Computed values

crystal; space group; method; remark; formation energy [eV atom⁻¹]
WCo4Al3 intermetallic; I4/mmm; SevenNet-l3i5 (machine-learned potential); -; -0.4
V2MoRe intermetallic; F-43m; HSE06; -; -0.3
YAl3Hf2N4; Cm; HSE06+D3(BJ); -; -1.1
TiNbAl2; Pmn21; PET-OMAD-S (machine-learned potential); -; -0.3
lanthanum palladium gallium silicide (LaPdGa2Si); I4mm; HSE06; -; -0.9
ZrPdAg2; I4/mmm; MS2; -; -0.3
Li2HgSiS2Se2; Fmm2; PET-MAD-S 1.6+D3(BJ) (machine-learned potential); -; -1.0
Ti3Ta3C4N2; P4mm; LDA; doubtful: it includes the strain energy of another functional's geometry; -1.2
rubidium silver telluride (RbAgTe); P63/mmc; vdW-DF3-opt1; doubtful: it includes the strain energy of another functional's geometry; -0.6
Pt9CdIn2 intermetallic; P-3m1; r2SCAN; -; -0.4
Sn4SiGe3; Pmm2; PBEsol; -; 0.1
cadmium mercury zinc telluride (CdHg2ZnTe4); R3m; HSE06; -; -0.4